Crystal  Case  Functional  Remark  Free-surface segregation energy from a substitutional site in bulk Cu (negative if bound) (solute at its most stable site on either fracture surface) [eV]
F at the Σ17(410)[001] STGB in fcc Cu  one solute atom per 0.79 nm²  r²SCAN  not checked against measurements  -2.79